{"formula": "MnTl3O4", "sg": "P63, hexagonal", "xc": "r2SCAN+U", "atomic volume [Å³ per atom]": 21}
{"formula": "CaLi3SbO5", "sg": "P-1, triclinic", "case": "(21-1) surface", "xc": "r2SCAN meta-GGA", "surface energy [J/m^2]": 0.8}
{"formula": "SnNb12Ge3", "sg": "R-3c, rhombohedral", "case": "(12-32) surface", "xc": "r2SCAN meta-GGA", "surface energy [J/m^2]": 2.1}
{"formula": "TaBa2O4", "sg": "Pnma, orthorhombic", "xc": "r2SCAN meta-GGA", "T_vis (daylight, 10 nm thick film) [%]": 85, "quasi-static Q_LSPR (−ε1/ε2) at 633 nm": 0.00, "reflectance R at λ = 633 nm [%]": 13, "polarised reflectance contrast ΔR at 633 nm [points]": 1, "⟨ε2^inter⟩ (λ = 800–2500 nm)": 1.7, "volume-normalized absorption cross-section of a small spherical particle in water, averaged over λ = 700–1350 nm [μm² per μm³]": 4.3}
{"formula": "Hf7PtBa8O24", "sg": "P-3m1, trigonal", "xc": "r2SCAN meta-GGA", "ΔHf [eV atom⁻¹]": -3.4}
{"formula": "WV3", "sg": "R-3m, rhombohedral", "case": "(41-50) surface", "xc": "DFT (PBEsol)", "surface energy [J/m^2]": 3.2}
{"formula": "Al4Ti", "sg": "I4/m, tetragonal", "case": "ISPIN = 1", "xc": "r2SCAN meta-GGA", "bulk modulus B [GPa]": 105}
{"formula": "K2HfReO6", "sg": "Fm-3m", "case": "(210) surface", "xc": "r2SCAN+rVV10", "surface energy [J/m^2]": 1.4}